Compound; Symmetry; Case; Functional; Remark; Result
BaSrHf2O6; P4/mmm; +2% biaxial strain in the (001) plane; DFT (PBE); -; out-of-plane strain ε⊥ for the (001) orientation -0.857 %
Cr₄MgTe₈; R-3m; -; DFT (r2SCAN); doubtful: it includes the strain energy of another functional's geometry; formation energy -0.47 eV atom⁻¹
rocksalt vanadium nitride; -; keeping the VC lattice; DFT (r2SCAN); without LO-TO splitting; highest Γ-point phonon frequency 340 cm⁻¹
CuPt-ordered GaP₀.₅As₀.₅; -; +1% equibiaxial strain in (0001); GFN1-xTB (tight binding); -; "strain energy 1.853 meV per atom; mean in-plane stress σ∥ (positive = tensile) 1.277 GPa"